Calculated properties

Q: What does DFT-PBEsol give for Ir₃Ru₃MoW in Amm2?
A: The energy of formation is -0.3 eV per atom.